At the r2SCAN on r2SCAN+rVV10 geometries level, an Al atom (in C4H10AlO; bonded to O and C, and to 2 N of the surface) of reacted AlMe2(OiPr) (split into C4H10AlO (on Al and N) and CH3 (on Al)) on pristine AlN (10-10) facet (surface concentration Γ = 0.59 nm⁻²) (remark: other products may be lower) shows a Bader charge of Al (ground state) of 2.36 e, a Bader charge of Al (with the core hole, counting its charge) of 2.49 e and an adsorbate's gain of Bader electrons with the core hole (which overstates the charge transfer) of 0.46. At the r2SCAN on r2SCAN+rVV10 geometries level, a surface Al atom (bonded to 9 Al, and to N of the adsorbate; 0.1 Å above the adsorbate-free surface's top heavy atom; one of 2 alike) beside reacted NO (split into N (on Al) and O (on Al)) on clean Al(111) surface (surface concentration Γ = 0.91 nm⁻²) (remark: other products may be lower) shows a Bader charge of Al (ground state) of 0.90 e, a Bader charge of Al (with the core hole, counting its charge) of -0.28 e and a range of the initial-state Al 2p3/2 shifts over the like atoms (highest less lowest) of 0.05 eV.